Computed values

* WC-type ZrTe: LDA+SOC density of states within about 0.2 eV of the Fermi level 0.175 states/eV per atom, mean Fermi velocity 2.602 10⁵ m/s